With r2SCAN+rVV10 with HSE06 band edges, we obtain for a P$\bar{3}$m1 SnSe$_2$(0001)/Fm$\bar{3}$m BaTe(100) heterostructure a hole barrier from SnSe$_2$ into BaTe of -0.899 eV and an electron barrier from BaTe into SnSe$_2$ of -1.67 eV. Calculations on an I4/mmm SrO$_2$(001)/Fd$\bar{3}$m Ca$_2$Ta$_2$O$_7$(110) heterostructure with r2SCAN+rVV10 with HSE06 band edges yield a hole barrier from SrO$_2$ into Ca$_2$Ta$_2$O$_7$ of -0.236 eV and an electron barrier from Ca$_2$Ta$_2$O$_7$ into SrO$_2$ of 0.757 eV. With r2SCAN+rVV10 with HSE06 band edges, we obtain for Pnma CaTiO3(001) on I-42d ZnSnP2(110), fit 2 a hole barrier from CaTiO$_3$ into ZnSnP$_2$ of -3.81 eV and an electron barrier from ZnSnP$_2$ into CaTiO$_3$ of -1.60 eV. Calculations on Fm-3m Tl2PtCl6(100) on P63/mmc BaNiO3(11-20) with r2SCAN+rVV10 with HSE06 band edges yield a hole barrier from Tl$_2$PtCl$_6$ into BaNiO$_3$ of 0.401 eV and an electron barrier from BaNiO$_3$ into Tl$_2$PtCl$_6$ of -0.235 eV. With r2SCAN+rVV10 with HSE06 band edges, we obtain for I4mm Pb2ZrTiO6(100) [perovskite (110)] on Fm-3m PbTe(110) a hole barrier from Pb$_2$ZrTiO$_6$ into PbTe of -2.12 eV and an electron barrier from PbTe into Pb$_2$ZrTiO$_6$ of 0.959 eV. With r2SCAN+rVV10 with HSE06 band edges, we obtain for a Cmc2$_1$ Ag$_5$SbS$_4$(010)/F$\bar{4}$3m AlP(110) heterostructure a hole barrier from Ag$_5$SbS$_4$ into AlP of 0.418 eV and an electron barrier from AlP into Ag$_5$SbS$_4$ of -0.367 eV. Calculations on a Fm$\bar{3}$m CaF$_2$(111)/R$\bar{3}$m NaLuS$_2$(0001) heterostructure with r2SCAN+rVV10 with HSE06 band edges yield a hole barrier from CaF$_2$ into NaLuS$_2$ of -5.03 eV and an electron barrier from NaLuS$_2$ into CaF$_2$ of 1.21 eV. With r2SCAN+rVV10 with HSE06 band edges, we obtain for a P4/nmm NdOCl(001)/Fd$\bar{3}$m Si(110) heterostructure, fit 2 (remark: 4f levels left out) a hole barrier from NdOCl into Si of -2.68 eV and an electron barrier from Si into NdOCl of 2.15 eV. With r2SCAN+rVV10 with HSE06 band edges, we obtain for a P6$_3$mc MgTe(10$\bar{1}$0)/I4/mmm Tb$_2$O$_2$Te(101) heterostructure (remark: 4f levels left out) a hole barrier from MgTe into Tb$_2$O$_2$Te of -0.264 eV and an electron barrier from Tb$_2$O$_2$Te into MgTe of 1.08 eV. With r2SCAN+rVV10 with HSE06 band edges, we obtain for a P2$_1$2$_1$2$_1$ BeO$_2$H$_2$(001)/Fd$\bar{3}$m Ge(100) heterostructure a hole barrier from BeO$_2$H$_2$ into Ge of -4.99 eV and an electron barrier from Ge into BeO$_2$H$_2$ of 1.95 eV. With r2SCAN+rVV10 with HSE06 band edges, we obtain for Pca21 PtGeSe(010) on Fmmm Cs2P3(111) a hole barrier from PtGeSe into Cs$_2$P$_3$ of -0.455 eV and an electron barrier from Cs$_2$P$_3$ into PtGeSe of -0.946 eV. With r2SCAN+rVV10 with HSE06 band edges, we obtain for a F$\bar{4}$3m GaAs(110)/Pnma YScO$_3$(100) heterostructure, fit 2 a hole barrier from GaAs into YScO$_3$ of 3.25 eV and an electron barrier from YScO$_3$ into GaAs of -1.75 eV. Calculations on a Pnma YAlO$_3$(001)/Fm$\bar{3}$m BaF$_2$(110) heterostructure with r2SCAN+rVV10 with HSE06 band edges yield a hole barrier from YAlO$_3$ into BaF$_2$ of 3.26 eV and an electron barrier from BaF$_2$ into YAlO$_3$ of 1.78 eV. Calculations on I4/mmm Ba4As2O(001) on R-3c Al2O3(11-23) with r2SCAN+rVV10 with HSE06 band edges yield a hole barrier from Ba$_4$As$_2$O into Al$_2$O$_3$ of 3.80 eV and an electron barrier from Al$_2$O$_3$ into Ba$_4$As$_2$O of -3.26 eV. Calculations on a R3m InGaZnO$_4$(11$\bar{2}$0)/R$\bar{3}$c AlF$_3$(01$\bar{1}$2) heterostructure with r2SCAN+rVV10 with HSE06 band edges yield a hole barrier from InGaZnO$_4$ into AlF$_3$ of 3.73 eV and an electron barrier from AlF$_3$ into InGaZnO$_4$ of -4.03 eV. With r2SCAN+rVV10 with HSE06 band edges, we obtain for a Cmc2$_1$ K$_2$S$_3$(010)/I$\bar{4}$ Cu$_2$ZnSnS$_4$(100) heterostructure, fit 2 a hole barrier from K$_2$S$_3$ into Cu$_2$ZnSnS$_4$ of -0.299 eV and an electron barrier from Cu$_2$ZnSnS$_4$ into K$_2$S$_3$ of 0.739 eV. Calculations on a R$\bar{3}$m SrCN$_2$(01$\bar{1}$2)/I$\bar{4}$2d CuInS$_2$(101) heterostructure, fit 3 with r2SCAN+rVV10 with HSE06 band edges yield a hole barrier from SrCN$_2$ into CuInS$_2$ of -0.136 eV and an electron barrier from CuInS$_2$ into SrCN$_2$ of 3.08 eV. With r2SCAN+rVV10 with HSE06 band edges, we obtain for Fm-3m SrO(100) on R-3c Ga2O3(01-12) a hole barrier from SrO into Ga$_2$O$_3$ of 0.304 eV and an electron barrier from Ga$_2$O$_3$ into SrO of 0.444 eV. With r2SCAN+rVV10 with HSE06 band edges, we obtain for a C2/m Ga$_4$GeO$_8$(001)/Pm$\bar{3}$m RbGeI$_3$(100) heterostructure a hole barrier from Ga$_4$GeO$_8$ into RbGeI$_3$ of -5.35 eV and an electron barrier from RbGeI$_3$ into Ga$_4$GeO$_8$ of -1.46 eV. With r2SCAN+rVV10 with HSE06 band edges, we obtain for I4/mcm KN3(101) on C2/m In2Ge2O7(110) a hole barrier from KN$_3$ into In$_2$Ge$_2$O$_7$ of 1.47 eV and an electron barrier from In$_2$Ge$_2$O$_7$ into KN$_3$ of 3.11 eV. With r2SCAN+rVV10 with HSE06 band edges, we obtain for P42/mbc PdSe(110) on P42/mnm MgF2(110) a hole barrier from PdSe into MgF$_2$ of 5.07 eV and an electron barrier from MgF$_2$ into PdSe of -3.65 eV. With r2SCAN+rVV10 with HSE06 band edges, we obtain for a R$\bar{3}$c Fe$_2$O$_3$(0001)/P6$_3$/mmc SrIn$_2$P$_2$(0001) heterostructure a hole barrier from Fe$_2$O$_3$ into SrIn$_2$P$_2$ of -2.02 eV and an electron barrier from SrIn$_2$P$_2$ into Fe$_2$O$_3$ of 0.416 eV. Calculations on P63/mmc SrIn2P2(0001) on R-3c Al2O3(01-12), fit 2 with r2SCAN+rVV10 with HSE06 band edges yield a hole barrier from SrIn$_2$P$_2$ into Al$_2$O$_3$ of 4.65 eV and an electron barrier from Al$_2$O$_3$ into SrIn$_2$P$_2$ of -2.55 eV. With r2SCAN+rVV10 with HSE06 band edges, we obtain for a R$\bar{3}$m SmSI(0001)/R$\bar{3}$m Ba$_3$Nb$_2$O$_8$(0001) heterostructure (remark: 4f levels left out) a hole barrier from SmSI into Ba$_3$Nb$_2$O$_8$ of -0.809 eV and an electron barrier from Ba$_3$Nb$_2$O$_8$ into SmSI of -3.82 eV.